Simulation summary

Task: estimate the r2SCAN+rVV10 with HSE06 band edges result for a RuO2(100) [P4_2/mnm] contact to BaF2(110) [Fm-3m] (remark: this method failed a lab check: a barrier's change between two metals on one substrate).
Answer: φ_Bn 3.15 eV and φ_Bp 5.68 eV

Q: What does r2SCAN with HSE06 band edges give for Gd on Ga2AsSb(001) (remark: this method failed a lab check: a barrier's change between two contacts on one III–V crystal; this method failed a lab check: a barrier's change between two nitrides or other such compounds on Si or Ge; 4f levels left out)?
A: The φ_Bn is -0.131 eV and the φ_Bp is 0.543 eV.

Task: estimate the r2SCAN+rVV10 with HSE06 band edges result for P-6m2 TaN(10-10) on Fm-3m SrSe(100) (remark: this method failed a lab check: a barrier's change between two metals on one substrate).
Answer: φ_Bn 2.47 eV and φ_Bp 0.467 eV

Q: What does r2SCAN with HSE06 band edges give for V3Ge on SiGe(110)?
A: The φ_Bn is 0.596 eV and the φ_Bp is 0.438 eV.

Task: estimate the r2SCAN+rVV10 with HSE06 band edges result for arsenene monolayer/NiAl(110) (remark: the sheet didn't stay whole; this method failed a lab check: a barrier's change between two contacts, against spectra).
Answer: φ_Bn 0.682 eV and φ_Bp 1.42 eV

Task: estimate the r2SCAN+rVV10 with HSE06 band edges result for Zr(0001)/Li2O(111) (antifluorite type).
Answer: φ_Bn 4.04 eV

Task: estimate the r2SCAN+rVV10 with HSE06 band edges result for P63/mmc Mg(0001) on Fm-3m BaTe(100) (remark: this method failed a lab check: a barrier's change between two metals on one substrate).
Answer: φ_Bn 0.432 eV and φ_Bp 1.61 eV

Task: estimate the r2SCAN+rVV10 with HSE06 band edges result for Pm-3m AuZn(100) on P63/mmc BaAgP(10-10), fit 2 (remark: this method failed a lab check: a barrier's change between two metals on one substrate).
Answer: φ_Bn 0.461 eV and φ_Bp 0.274 eV

Q: What does r2SCAN+rVV10 with HSE06 band edges give for monolayer WS2 on Zn(0001) (remark: this method failed a lab check: a barrier's change between two contacts, against spectra)?
A: The φ_Bn is 0.624 eV and the φ_Bp is 1.44 eV.

Q: What does r2SCAN with HSE06 band edges give for K on AlGaAs2(110) (remark: this method failed a lab check: a barrier's change between two contacts on one III–V crystal; this method failed a lab check: a barrier's change between two nitrides or other such compounds on Si or Ge)?
A: The φ_Bn is 0.780 eV and the φ_Bp is 0.959 eV.

Task: estimate the r2SCAN+rVV10 with HSE06 band edges result for PtS2 monolayer/As(0001) (remark: this method failed a lab check: a barrier's change between two contacts, against spectra).
Answer: φ_Bn 0.432 eV and φ_Bp 2.22 eV

Task: estimate the r2SCAN+rVV10 with HSE06 band edges result for Cmcm ZrSi2(001) on R-3 ZnPtF6(01-12) (remark: this method failed a lab check: a barrier's change between two metals on one substrate).
Answer: φ_Bn 1.67 eV and φ_Bp 2.60 eV

Task: estimate the r2SCAN+rVV10 with HSE06 band edges result for PtSe2 monolayer/Zn(10-10) (remark: this method failed a lab check: a barrier's change between two contacts, against spectra).
Answer: φ_Bn 0.755 eV and φ_Bp 0.986 eV

Q: What does r2SCAN+rVV10 with HSE06 band edges give for WSe2 monolayer/ZrN(100) (remark: this method failed a lab check: a barrier's change between two contacts, against spectra)?
A: The φ_Bn is 0.238 eV and the φ_Bp is 1.51 eV.

Task: estimate the r2SCAN+rVV10 with HSE06 band edges result for a NbRu(101) [P4/mmm] contact to Ba3In2O6(001) [I4/mmm] (remark: this method failed a lab check: a barrier's change between two metals on one substrate).
Answer: φ_Bn 0.0171 eV and φ_Bp 2.10 eV

Task: estimate the r2SCAN+rVV10 with HSE06 band edges result for P21/m TaSe3(001) on Pna21 BiInO3(010) (remark: this method failed a lab check: a barrier's change between two metals on one substrate).
Answer: φ_Bn 1.55 eV and φ_Bp 2.28 eV

Q: What does r2SCAN with HSE06 band edges give for Gd on BP(001) (remark: this method failed a lab check: a barrier's change between two contacts on one III–V crystal; this method failed a lab check: a barrier's change between two nitrides or other such compounds on Si or Ge; 4f levels left out)?
A: The φ_Bn is 0.778 eV and the φ_Bp is 1.17 eV.

Q: What does r2SCAN+rVV10 with HSE06 band edges give for a Ni3S2(10-11) [R32] contact to CaF2(110) [Fm-3m] (remark: this method failed a lab check: a barrier's change between two metals on one substrate)?
A: The φ_Bn is 4.16 eV and the φ_Bp is 5.33 eV.

Q: What does r2SCAN+rVV10 with HSE06 band edges give for an AuZn(110) [Pm-3m] contact to La2O3(110) [Ia-3] (remark: this method failed a lab check: a barrier's change between two metals on one substrate)?
A: The φ_Bn is 1.86 eV and the φ_Bp is 3.05 eV.

Task: estimate the r2SCAN+rVV10 with HSE06 band edges result for a ZrW2(110) [Fd-3m] contact to GdAlO3(001) [Pnma] (remark: this method failed a lab check: a barrier's change between two metals on one substrate; 4f levels left out).
Answer: φ_Bn 2.61 eV and φ_Bp 4.23 eV

Task: estimate the r2SCAN+rVV10 with HSE06 band edges result for a NbB(010) [Cmcm] contact to InBr(010) [Cmcm] (remark: this method failed a lab check: a barrier's change between two metals on one substrate).
Answer: φ_Bn -0.262 eV and φ_Bp 1.57 eV

Q: What does r2SCAN+rVV10 with HSE06 band edges give for a Pd3B(010) [Pnma] contact to AgAlS2(103) [I-42d] (remark: this method failed a lab check: a barrier's change between two metals on one substrate)?
A: The φ_Bn is 1.73 eV and the φ_Bp is 1.46 eV.

Task: estimate the r2SCAN+rVV10 with HSE06 band edges result for P63/mmc Re(10-10) on R-3c NdAlO3(10-11) (remark: this method failed a lab check: a barrier's change between two metals on one substrate; 4f levels left out).
Answer: φ_Bn 1.69 eV and φ_Bp 3.99 eV

Task: estimate the r2SCAN+rVV10 with HSE06 band edges result for a HfIr3(110) [Pm-3m] contact to LaN(100) [Fm-3m], coincidence cell 2 (remark: this method failed a lab check: a barrier's change between two metals on one substrate).
Answer: φ_Bn -0.352 eV and φ_Bp 0.994 eV

Q: What does r2SCAN+rVV10 with HSE06 band edges give for a NiAl(110) [Pm-3m] contact to LaAsTe(001) [Pnma] (remark: this method failed a lab check: a barrier's change between two metals on one substrate)?
A: The φ_Bn is 0.0735 eV and the φ_Bp is 0.382 eV.

Task: estimate the r2SCAN+rVV10 with HSE06 band edges result for a Cu(100) [Fm-3m] contact to Ba2HfS4(001) [I4/mmm] (remark: this method failed a lab check: a barrier's change between two metals on one substrate).
Answer: φ_Bn -0.322 eV and φ_Bp 1.95 eV

Task: estimate the r2SCAN+rVV10 with HSE06 band edges result for a Co2MnGa(110) [Fm-3m] contact to Ge(110) [Fd-3m] (remark: this method failed a lab check: a barrier's change between two metals on one substrate).
Answer: φ_Bn 0.464 eV and φ_Bp 0.207 eV

Task: estimate the r2SCAN+rVV10 with HSE06 band edges result for an Ag(100) [Fm-3m] contact to CuGaO2(01-12) [R-3m] (remark: this method failed a lab check: a barrier's change between two metals on one substrate).
Answer: φ_Bn 0.613 eV and φ_Bp 1.83 eV

Task: estimate the r2SCAN+rVV10 with HSE06 band edges result for PtTe2 monolayer/Re(0001) (remark: this method failed a lab check: a barrier's change between two contacts, against spectra).
Answer: φ_Bn 0.891 eV and φ_Bp -0.240 eV

Task: estimate the r2SCAN+rVV10 with HSE06 band edges result for a Ti6O(10-10) [P-31c] contact to GaN(10-10) [P6_3mc] (remark: this method failed a lab check: a barrier's change between two metals on one substrate).
Answer: φ_Bn 0.540 eV and φ_Bp 2.66 eV

Task: estimate the r2SCAN+rVV10 with HSE06 band edges result for Co(0001) on NaCl(110) (rock salt structure).
Answer: φ_Bn 2.40 eV

Task: estimate the r2SCAN+rVV10 with HSE06 band edges result for Pm-3m YB6(110) on Pnma GdAlO3(100) (remark: this method failed a lab check: a barrier's change between two metals on one substrate; 4f levels left out).
Answer: φ_Bn 2.75 eV and φ_Bp 4.08 eV